Ir3Ga2Al in P4/mmm, tetragonal was studied in PBEsol, where its frequency of the lowest Γ-point optical mode (negative values denote imaginary frequencies) equals 72.58 cm^-1, its 300 K lattice-scattering resistivity in the basal plane equals 10.58 μΩ·cm, its e-ph resistivity at 300 K (I ∥ c) equals 10.60 μΩ·cm, its electron-phonon coupling strength λ equals 0.161 and its electron mean free path at 300 K equals 27.03 nm.
Ac2NOBr in I-4m2, tetragonal was studied in r²SCAN, where its mean clamped-ion dielectric constant equals 4.787 and its n∞ (orientational average) equals 2.188.
Within PBEsol+SOC, NaMnSb in P4/nmm (remark: not the ground state) is found to have a net magnetic moment μ of 1.36 μB per atom.
HfIr5Al4 in P4/mmm was studied in LDA, where its density of states within about 0.2 eV of the Fermi energy equals 0.232 states/eV per atom.
Within SG4, PdSn in P6_3/mmc, hexagonal (remark: without LO-TO splitting) is found to have a highest phonon wavenumber at q = 0 (without LO–TO splitting) of 223 cm^-1.
Ti2NbMo5 in C2/m, monoclinic was studied in PBEsol, where its Debye temperature (elastic) equals 377.9 K.
RbZn4P2As in P4/mmm, tetragonal was studied in PBEsol+SOC (remark: without LO-TO splitting), where its highest phonon wavenumber at q = 0 (without LO–TO splitting) equals 309 cm^-1.
half-Heusler MgPtSb was studied in TM, where its cell volume per atom equals 20.4 Å³ per atom.